Calculated properties

[PBEsol] IScSe2Sn (space group I-4m2, No. 119): min. optical phonon freq. at Γ (imag. as negative) = 26.20 cm⁻¹
[PBEsol] LaIrSi3 (space group I4mm), -1% biaxial strain in the (001) plane: min. optical phonon freq. at Γ (imag. as negative) = 117.9 cm⁻¹
[PBEsol] CaCdF4 (space group P4/mmm, No. 123): min. optical phonon freq. at Γ (imag. as negative) = 114.1 cm⁻¹
[PBEsol+D3(BJ)] hexagonal cadmium selenide: min. optical phonon freq. at Γ (imag. as negative) = 26.01 cm⁻¹
[PET-OMAD-S (machine-learned potential)] NbSi6TaZr (space group P2, No. 3): min. optical phonon freq. at Γ (imag. as negative) = 117.6 cm⁻¹
[SevenNet-0 (machine-learned potential)] O2PbSeTi (space group P4/mmm, No. 123): min. optical phonon freq. at Γ (imag. as negative) = -423.1 cm⁻¹
[SevenNet-l3i5 (machine-learned potential)] TaNb2WRu2 (space group P4mm): min. optical phonon freq. at Γ (imag. as negative) = 28.39 cm⁻¹
[r²SCAN] AlSnSr (space group P-6m2, No. 187): min. optical phonon freq. at Γ (imag. as negative) = -26.76 cm⁻¹
[LDA] α-SnSe (space group Pnma), -2.4% biaxial strain in the (100) plane: min. optical phonon freq. at Γ (imag. as negative) = 30.31 cm⁻¹
[PBE] AlAuGa (space group F-43m, No. 216): min. optical phonon freq. at Γ (imag. as negative) = 149.9 cm⁻¹
[PBE+D3(BJ)] O4Pb3Zn (space group P4mm, No. 99), ε = +1% along [100], all other strain components zero: min. optical phonon freq. at Γ (imag. as negative) = 27.64 cm⁻¹, mean electronic dielectric constant ε∞ = 6.290, zero-frequency electronic refractive index (directional average) = 2.508
[PBEsol] ordered In0.5Ga0.5P (space group P3m1, No. 156): min. optical phonon freq. at Γ (imag. as negative) = 58.92 cm⁻¹
[PET-OMat-S (machine-learned potential)] In6GaAlN8 (space group P3m1): min. optical phonon freq. at Γ (imag. as negative) = 79.98 cm⁻¹
[MACE-MPA-0 (machine-learned potential)] LaRu3Si2 (space group P6/mmm, No. 191), [0001] axis strained uniaxially by +3%: min. optical phonon freq. at Γ (imag. as negative) = 56.14 cm⁻¹
[PBE] ordered CdSe0.5Te0.5 (space group P3m1, No. 156), -1.5% biaxial strain parallel to (0001): min. optical phonon freq. at Γ (imag. as negative) = 30.07 cm⁻¹
[MACE-MPA-0 (machine-learned potential)] Au4Cu2In3Pd3 (space group P3m1, No. 156): min. optical phonon freq. at Γ (imag. as negative) = 29.33 cm⁻¹
[PET-OMat-S (machine-learned potential)] Rb2Bi3 (space group Fmmm): min. optical phonon freq. at Γ (imag. as negative) = 25.35 cm⁻¹
[SevenNet-l3i5 (machine-learned potential)] O4SbSc (space group I-4, No. 82): min. optical phonon freq. at Γ (imag. as negative) = 77.08 cm⁻¹
[PBE] LuScIn2N4 (space group Cm): min. optical phonon freq. at Γ (imag. as negative) = 98.82 cm⁻¹
[PBEsol] AgAl (space group P-6m2, No. 187), (0001) in-plane biaxial strain of +2.4%, no out-of-plane cell relaxation: min. optical phonon freq. at Γ (imag. as negative) = 129.2 cm⁻¹
[SevenNet-l3i5 (machine-learned potential)] N3TaTi2 (space group Immm, No. 71): min. optical phonon freq. at Γ (imag. as negative) = 86.37 cm⁻¹
[SevenNet-0 (machine-learned potential)] Hf2N4Si (space group Cc, No. 9): min. optical phonon freq. at Γ (imag. as negative) = 74.09 cm⁻¹
[SevenNet-0 (machine-learned potential)] CuGaLa4O8 (space group C2/m, No. 12): min. optical phonon freq. at Γ (imag. as negative) = -89.11 cm⁻¹
[PBEsol+U] cubic perovskite KNiF3 (space group Pm-3m), +0.75% biaxial strain in the (001) plane (remark: not the ground state): min. optical phonon freq. at Γ (imag. as negative) = 142.4 cm⁻¹